Simulation summary

- WIr₂ (C2/m): r²SCAN+D3(BJ) N(E) within ~0.4 eV of EF 0.775 states/eV per atom
- PdPtZn₂O₄ (R3̄m), 1/1 SL: DFT (PBEsol) N(E) within ~0.4 eV of EF 0.612 states/eV per atom
- CoRhIn4 (Pmmm), 2 + 2 superlattice: vdW-DF-cx N(E) within ~0.4 eV of EF 0.598 states/eV per atom
- PdTeSe (P3m1), 3/3 SL: r²SCAN+D3(BJ) N(E) within ~0.4 eV of EF 0.455 states/eV per atom
- CoSi (Pnma): LDA (VWN) N(E) within ~0.4 eV of EF 0.544 states/eV per atom
- 1T-NbTe2 (P-3m1): DFT (LDA) N(E) within ~0.4 eV of EF 0.621 states/eV per atom
- AlAg (P6̄m2), 1/1 SL: HISS N(E) within ~0.4 eV of EF 0.195 states/eV per atom, modulus of rigidity (Hill average) 42.63 GPa, Young's modulus (Voigt–Reuss–Hill average) 111.6 GPa, polycrystalline Poisson's ratio ν (Hill average) 0.308, polycrystalline longitudinal elastic wave velocity vl 4.777 km/s, transverse elastic wave velocity in the polycrystal 2.515 km/s
- NbPd₄ (I4/m): DFT (PBEsol) N(E) within ~0.4 eV of EF 0.789 states/eV per atom
- AlB2-type YB₂: HSE12s N(E) within ~0.4 eV of EF 0.248 states/eV per atom, modulus of rigidity (Hill average) 169.7 GPa, Young's modulus (Voigt–Reuss–Hill average) 383.9 GPa, C11 395.9 GPa, C12 53.34 GPa, C13 71.26 GPa
- A15 Mo₃Si (Pm3̄n): DFT (LDA) N(E) within ~0.4 eV of EF 0.489 states/eV per atom
- ScSe2 (P4/nmm): DFT (PBEsol) N(E) within ~0.4 eV of EF 0.189 states/eV per atom
- Mo₂SiP (P2₁/c), 2/2 SL: DFT (r2SCAN) (remark: doubtful: the average over energy may be far from the value at the Fermi level itself, and can even change the other way) N(E) within ~0.4 eV of EF 0.498 states/eV per atom
- MgCdScN (P2/m), 1/1 SL: OFR2 N(E) within ~0.4 eV of EF 0.678 states/eV per atom
- Fe₂CuCo₂NiCdGa (P4̄m2), 2/2 SL: DFT (PBEsol) N(E) within ~0.4 eV of EF 0.726 states/eV per atom, degree of spin polarisation around EF -43.40 %, max. atomic spin moment ms 2.763 μ_B
- Li2LaYCu4P4 (P-3m1), 1 + 1 superlattice: hybrid DFT (HSE06) N(E) within ~0.4 eV of EF 0.045 states/eV per atom
- ThSi2-type YSi₂ (I4₁/amd): r²SCAN+SOC N(E) within ~0.4 eV of EF 0.412 states/eV per atom